MACE-MPA-0 (machine-learned potential) gives CoNi2Si6 (space group C2/m) a heat of formation of -0.42 eV/atom.